Computed values

compound  symmetry  case  method  M_tot per cell [Bohr magnetons]  largest on-site spin moment [Bohr magnetons]
Sr2TiO4  Fmmm  neutral Ti vacancy, under -2% of biaxial strain in the (110) plane (on the ordered crystal's own axes), 35-atom cell  PBEsol+U  4  0.651